With r²SCAN + T-matrix and Boltzmann transport, we obtain for a copper interstitial defect (Cu_i) in cubic BN (space group F-43m, No. 216) (q = -1, n_def = 1 × 10²⁰ cm⁻³, no scattering by free carriers) (remark: this method missed its lab check on dopants that give free carriers; the defect's scattering is probably a little low) a lattice thermal conductivity reduction at 300 K of 70 % and an increase in thermal resistivity at 300 K of 2.8 m K/kW.
With HSE06 (partly with r²SCAN force constants) + T-matrix and Boltzmann transport, we obtain for arsenic-site fluorine (F_As) in zinc blende AlAs (q = 0, F displaced into an interstitial–vacancy-like geometry, n_def = 1 × 10²⁰ cm⁻³) (remark: the same calculation in r2SCAN missed its lab check) a lattice thermal conductivity reduction at 300 K of 70 % and an increase in thermal resistivity at 300 K of 23 m K/kW.
With PBEsol (partly with r²SCAN force constants) + T-matrix and Boltzmann transport, we obtain for a substitutional lanthanum atom (La_C) in cubic diamond (C) (q = +1, n_def = 1 × 10²⁰ cm⁻³, no scattering by free carriers) (remark: the same calculation in r2SCAN missed its lab check on dopants that give free carriers; from a small supercell, whose images affect the defect strongly) a lattice thermal conductivity reduction at 300 K of 84 % and an increase in thermal resistivity at 300 K of 2.3 m K/kW.
With PBEsol (partly with r²SCAN force constants) + T-matrix and Boltzmann transport, we obtain for a carbon interstitial defect (C_i) in α-Al2O3 (space group R-3c, No. 167) (direction-averaged, q = +4, n_def = 1e20 cm⁻³, carrier-phonon scattering not included) (remark: the same calculation in r2SCAN missed its lab check on dopants that give free carriers; the defect's scattering is probably a little low) a lattice thermal conductivity reduction at 300 K of 25 % and an increase in thermal resistivity at 300 K of 9.1 m K/kW.
Calculations on indium-site tantalum (Ta_In) in cubic InAs (space group F-43m, No. 216) (q = +2, n_def = 1 × 10²⁰ cm⁻³, no scattering by free carriers) with r²SCAN + T-matrix and Boltzmann transport (remark: this method missed its lab check on dopants that give free carriers; the defect's scattering is probably a little low; the change in the bonds probably reaches beyond the atoms calculated; the host's gap nearly or wholly closes in this functional) yield a lattice thermal conductivity reduction at 300 K of 44 % and an increase in thermal resistivity at 300 K of 32 m K/kW.
With r²SCAN + T-matrix and Boltzmann transport, we obtain for gallium-site molybdenum (Mo_Ga) in hexagonal GaN (1 × 10^20 defects per cm^3, each with charge +1 and 2 unpaired electrons, no scattering by free carriers, mean over crystal directions) (remark: this method missed its lab check on dopants that give free carriers; the defect's scattering is probably a little low; leaves out scattering by the defect's spin or reorientation) a lattice thermal conductivity reduction at 300 K of 41 % and an increase in thermal resistivity at 300 K of 2.9 m K/kW.
With HSE06 (partly with r²SCAN force constants) + T-matrix and Boltzmann transport, we obtain for a tantalum interstitial defect (Ta_i) in wurtzite AlN (direction-averaged, q = +5, n_def = 1e20 cm⁻³, carrier-phonon scattering not included) (remark: the same calculation in r2SCAN missed its lab check on dopants that give free carriers; the defect's scattering is probably a little low) a lattice thermal conductivity reduction at 300 K of 79 % and an increase in thermal resistivity at 300 K of 11 m K/kW.
Calculations on Sb on Zn's site in ZnInGaO4 (space group R3m) (ordered model, charge +3, no free-carrier scattering, 1e20 defects/cm³, averaged over directions) with PBEsol (partly with r²SCAN force constants) + T-matrix and Boltzmann transport (remark: the same calculation in r2SCAN missed its lab check on dopants that give free carriers; the defect's scattering is probably a little low; the real, disordered material conducts heat much less well; probably a little high, from the phonon mesh) yield a lattice thermal conductivity reduction at 300 K of 25 % and an increase in thermal resistivity at 300 K of 14 m K/kW.
Calculations on a tantalum interstitial defect (Ta_i) in 3C-SiC (space group F-43m, No. 216) (q = +3, n_def = 1 × 10²⁰ cm⁻³, no scattering by free carriers) with PBEsol (partly with r²SCAN force constants) + T-matrix and Boltzmann transport (remark: the same calculation in r2SCAN missed its lab check on dopants that give free carriers; the defect's scattering is probably a little low; may not be converged in the phonon mesh; from a small supercell, whose images affect the defect strongly; rough, as a distortion around the defect is nearly unstable) yield a lattice thermal conductivity reduction at 300 K of 79 % and an increase in thermal resistivity at 300 K of 7.7 m K/kW.
With r²SCAN + T-matrix and Boltzmann transport, we obtain for gallium-site carbon (C_Ga) in zinc blende GaAs (space group F-43m, No. 216) (charge-neutral paramagnetic centers with 1 unpaired electron, N_def = 1×10^20 cm^-3) (remark: this method missed its lab check; leaves out scattering by the defect's spin or reorientation; the change in the bonds probably reaches beyond the atoms calculated) a lattice thermal conductivity reduction at 300 K of 39 % and an increase in thermal resistivity at 300 K of 15 m K/kW.
Calculations on indium-site lead (Pb_In) in zinc blende InP (space group F-43m, No. 216) (q = +1, n_def = 1 × 10²⁰ cm⁻³, no scattering by free carriers) with HSE06 (partly with r²SCAN force constants) + T-matrix and Boltzmann transport (remark: the same calculation in r2SCAN missed its lab check on dopants that give free carriers; the defect's scattering is probably a little low) yield a lattice thermal conductivity reduction at 300 K of 56 % and an increase in thermal resistivity at 300 K of 18 m K/kW.
With PBEsol (partly with r²SCAN force constants) + T-matrix and Boltzmann transport, we obtain for a substitutional rhodium atom (Rh_Si) in c-Si (q = +1, n_def = 1 × 10²⁰ cm⁻³, no scattering by free carriers) (remark: the same calculation in r2SCAN missed its lab check on dopants that give free carriers; from a small supercell, whose images affect the defect strongly) a lattice thermal conductivity reduction at 300 K of 51 % and an increase in thermal resistivity at 300 K of 8.0 m K/kW.
Calculations on Ba on Mg's site in MgO (space group Fm-3m) (neutral, 1e20 defects/cm³) with r²SCAN + T-matrix and Boltzmann transport (remark: this method missed its lab check) yield a lattice thermal conductivity reduction at 300 K of 37 % and an increase in thermal resistivity at 300 K of 11 m K/kW.
Calculations on boron-site yttrium (Y_B) in c-BP (1×10²⁰ cm⁻³ neutral defects, Y displaced from the lattice site after relaxation) with r²SCAN + T-matrix and Boltzmann transport (remark: this method missed its lab check; may not be converged in the phonon mesh) yield a lattice thermal conductivity reduction at 300 K of 76 % and an increase in thermal resistivity at 300 K of 6.9 m K/kW.
With HSE06 (partly with r²SCAN force constants) + T-matrix and Boltzmann transport, we obtain for oxygen-site sulfur (S_O) in monoclinic HfO2 (O site with CN = 3, charge 0, relaxed off-site S, defect conc. 1E20/cm³, directional avg.) (remark: the same calculation in r2SCAN missed its lab check; the host's anharmonic force constants fit less well than usual) a lattice thermal conductivity reduction at 300 K of 16 % and an increase in thermal resistivity at 300 K of 14 m K/kW.
With r²SCAN + T-matrix and Boltzmann transport, we obtain for silicon-site antimony (Sb_Si) in β-Si3N4 (space group P63/m, No. 176) (direction-averaged, q = +1, n_def = 1e20 cm⁻³, carrier-phonon scattering not included) (remark: this method missed its lab check on dopants that give free carriers; the defect's scattering is probably a little low; may not be converged in the phonon mesh; this method makes the pure crystal's conductivity far too high; a defect's relative effect may be much too large) a lattice thermal conductivity reduction at 300 K of 65 %.
Calculations on gallium-site vanadium in zinc blende GaP (space group F-43m, No. 216) (1×10^20 uncharged defects per cm³, each with 2 unpaired electrons) with r²SCAN + T-matrix and Boltzmann transport (remark: this method missed its lab check; leaves out scattering by the defect's spin or reorientation) yield a lattice thermal conductivity reduction at 300 K of 36 % and an increase in thermal resistivity at 300 K of 5.4 m K/kW.
With PBEsol (partly with r²SCAN force constants) + T-matrix and Boltzmann transport, we obtain for germanium-site indium (In_Ge) in zinc blende Ge0.5Si0.5 (space group F-43m, No. 216) (ordered approximant, net defect charge -1 e, 1×10²⁶ defects/m³, e-ph scattering omitted) (remark: the same calculation in r2SCAN missed its lab check on dopants that give free carriers; the real, disordered material conducts heat much less well) a lattice thermal conductivity reduction at 300 K of 49 % and an increase in thermal resistivity at 300 K of 8.8 m K/kW.
With r²SCAN + T-matrix and Boltzmann transport, we obtain for a substitutional zinc atom (Zn_Ge) in diamond-cubic Ge (space group Fd-3m, No. 227) (q = -2, n_def = 1 × 10²⁰ cm⁻³, no scattering by free carriers) (remark: this method missed its lab check on dopants that give free carriers) a lattice thermal conductivity reduction at 300 K of 23 % and an increase in thermal resistivity at 300 K of 4.9 m K/kW.
With HSE06 (partly with r²SCAN force constants) + T-matrix and Boltzmann transport, we obtain for Al on Sn's site in rutile SnO2 (space group P42/mnm) (charge -1, no free-carrier scattering, 1e20 defects/cm³, averaged over directions) (remark: the same calculation in r2SCAN missed its lab check on dopants that give free carriers; the defect's scattering is probably a little low) a lattice thermal conductivity reduction at 300 K of 17 % and an increase in thermal resistivity at 300 K of 4.4 m K/kW.